Computed values

a free-standing (010) film of 6 cation layers cut from polar orthorhombic (Pca21) HfO2, polar axis c, with 1 HCl taken up on each face per 26 Å² cell by r²SCAN on r²SCAN+rVV10 geometries (remark: not checked against measurements; sensitive to the arrangement of H) -> absolute difference in E_vac between the top and bottom surfaces 0.00 eV
free-standing (110) slab of tetragonal (P42/nmc) ZrO2 with 4 cation layers, Miller indices referred to a 3.6 × 3.6 × 5.2 Å cell, 2 H2O adsorbed per 26 Å² surface cell on each side by PBEsol on r²SCAN+rVV10 geometries (remark: not checked against measurements; sensitive to the arrangement of H) -> absolute difference in E_vac between the top and bottom surfaces 0.01 eV
freestanding Hf0.5Zr0.5O2 membrane with (010) faces and 6 cation layers, derived from the monoclinic P21/c polymorph, layered Hf/Zr ordering, 1 adsorbed NH3 per face, 27 Å² surface cell by HSE06 on r²SCAN+rVV10 geometries (remark: not checked against measurements; sensitive to the arrangement of H) -> absolute difference in E_vac between the top and bottom surfaces 0.05 eV, shift in bulk-based ionization potential from the bare-slab value (averaged over both surfaces) -1.55 eV